According to HSE06, the (11-20) surface plane of hcp elemental tin (slab thickness = 8.4 Å) has a calculated band gap Eg of 0.00 eV. Measurements on bulk Sn (α) find a band gap of 0.0 eV (0 K, direct).
According to r2SCAN, Cu-site Pt (PtCu) (next to 3 Ca and 6 Mg) in CaMgCu (No. 157) (site fraction 1/18) has a D(E) averaged from about 0.4 eV below to about 0.4 eV above EF of 0.561 states/eV per atom.